Pd3B(001) deposited on GaP(110) was studied in r2SCAN+rVV10 with HSE06 band edges (remark: this method failed a lab check: a barrier's change between two metals on one substrate), where its Schottky barrier height for electrons equals 1.44 eV and its Schottky barrier height for holes equals 0.77 eV.

CuInSe2(110) on top of InP(110) was studied in r2SCAN+rVV10, where its separation work equals 1.37 J m-2, its distance between the closest film and substrate atoms equals 2.23 Å and its dipole at the interface equals 0.16 eV.

AlN(0001) with a HfRu overlayer was studied in r2SCAN with HSE06 band edges (remark: this method failed its lab check), where its Schottky barrier height for electrons equals 2.52 eV and its Schottky barrier height for holes equals 3.09 eV.

Within r2SCAN with HSE06 band edges, largely disordered CuHf on amorphous ZrO2 with 2 O/nm² between them (remark: a learned potential made the glass; doubtful) is found to have a Schottky barrier height for holes of 4.225 eV.

an a-Ta0.9Al0.1O2.06N0.23 gate dielectric on 4H-SiC was studied in r2SCAN with hybrid band edges (remark: a learned potential made the glass), where its ΔE_v (barrier for holes) equals 1.77 eV.

Within r2SCAN+rVV10 with HSE06 band edges, PtSn2(111) deposited on cubic HfO2(111) (remark: this method failed a lab check: a barrier's change between two metals on one substrate) is found to have a Schottky barrier height for electrons of 1.65 eV and a Schottky barrier height for holes of 3.78 eV.

BaNb4O6(001) deposited on ZnSe(110) was studied in r2SCAN+rVV10 with HSE06 band edges (remark: this method failed a lab check: a barrier's change between two metals on one substrate), where its Schottky barrier height for electrons equals 0.76 eV and its Schottky barrier height for holes equals 1.58 eV.

P-1 Ca2V2O7(001) on I-42d CuInS2(110) was studied in r2SCAN+rVV10, where its separation work equals 0.57 J m-2, its shortest nearest-neighbor distance across the interface equals 2.23 Å and its interfacial dipole energy equals -1.09 eV.

Ge(110) with a Ni2In overlayer was studied in r2SCAN with HSE06 band edges (remark: this method failed its lab check), where its Schottky barrier height for electrons equals 0.52 eV and its Schottky barrier height for holes equals 0.13 eV.

Within r2SCAN+rVV10, SiC2N4(111) (distorted by relaxation) on top of hexagonal Co(10-10) (remark: this method missed its lab check) is found to have an out-of-plane electronic dielectric constant of the film of 2.40.

Within r2SCAN+rVV10 with HSE06 band edges, the YF3(111)/ThNiSn(110) heterojunction is found to have a valence-band offset (film minus the substrate) of -7.16 eV and a conduction-band offset (film minus the substrate) of 2.93 eV.

Pnma Sb2Se3(100) on P213 RuSi(110) was studied in r2SCAN+rVV10 with HSE06 band edges, where its valence-band offset (film minus the substrate) equals -0.45 eV and its conduction-band offset (film minus the substrate) equals 0.19 eV.

Within r2SCAN+rVV10, Imm2 Cu2SnTe3(101) on R3m Sb2TeSe2(0001) is found to have a shortest nearest-neighbor distance across the interface of 3.19 Å.

Al(100) on top of A15 W(100) was studied in r2SCAN+rVV10, where its separation work equals 4.44 J m-2, its shortest nearest-neighbor distance across the interface equals 2.46 Å and its Φ(film) − Φ(substrate) equals -0.12 eV.

4H-SiC(0001) with a VH2 overlayer was studied in r2SCAN with HSE06 band edges (remark: this method failed its lab check), where its Schottky barrier height for electrons equals 0.52 eV and its Schottky barrier height for holes equals 2.62 eV.

Within r2SCAN+rVV10, As2Te3(100) on top of SeO2(100) is found to have a separation work of 0.18 J m-2, a shortest nearest-neighbor distance across the interface of 3.09 Å and an interfacial dipole energy of -0.20 eV.

Within HSE06, B_Si substitutional impurity at the NiSi2(111)∥Si(111) interface, type-A orientation (1.95×10¹⁴ per cm²) (remark: the Fermi level reaches a band edge; a lone dopant may differ; an idealized interface; the same calculation in r2SCAN failed its lab check) is found to have a change in n-type Schottky barrier height (doped − undoped) of 0.42 eV.

Within r2SCAN+rVV10 with HSE06 band edges, the InAs(110)/cubic GeTe(110) heterojunction is found to have a valence-band offset (film minus the substrate) of -0.65 eV and a conduction-band offset (film minus the substrate) of -0.64 eV.

V3Ge(100) on top of TmMg(100) was studied in r2SCAN+rVV10, where its separation work equals 2.96 J m-2, its shortest nearest-neighbor distance across the interface equals 2.72 Å and its Φ(film) − Φ(substrate) equals 1.10 eV.

largely disordered NiSr deposited on a-HfSiO4, with 7 interfacial O atoms per nm² was studied in r2SCAN with HSE06 band edges (remark: a learned potential made the glass; doubtful), where its Schottky barrier height for holes equals 5.035 eV.

Within r²SCAN, AlN(0001) with a Pd2Si overlayer is found to have an interfacial energy of 2.21 J m-2.

Within HSE06, the AlGaAs2(100) [zincblende (110)]/GaP(110) heterojunction (remark: not checked against measurements) is found to have a valence-band offset (film minus the substrate) of 0.33 eV and a conduction-band offset (film minus the substrate) of -0.12 eV.

an a-Si0.7Ga0.3O1.13N0.48 gate dielectric on 4H-SiC was studied in dielectric-dependent PBE0 (remark: a learned potential made the glass), where its theoretical band gap of the dielectric equals 5.990 eV.

MgAg on 3C-SiC(001) was studied in r²SCAN, where its interfacial energy equals 1.96 J m-2.